[B3LYP-D4/C-PCM] ethylenediamine-assisted reaction Si(OH)F2-OSiH3 + H2O (aq, Si-O cleavage, SiO2 cluster model), 3 further explicit waters, etchant at 1 mol/L, associative path (remark: this method missed its lab check): ΔG at 25 °C from the lower to the upper of the two points defining the ωB97M-V barrier = 36.7 kJ mol⁻¹
[B3LYP-D4/C-PCM] aqueous cleavage of the B-O bond of B(OH)2-OSi(OH)3 (a cluster model of borosilicate glass) by water (helped by acetic acid), 3 further explicit waters, etchant at 1 mol/L, associative path (remark: this method missed its lab check): ΔG at 25 °C from the lower to the upper of the two points defining the ωB97M-V barrier = 35.7 kJ mol⁻¹